Simulation summary

At the r²SCAN+U level, Tl2NpO2Cl4 in C2/m, #12 shows an enthalpy of formation of -1.8 eV/atom.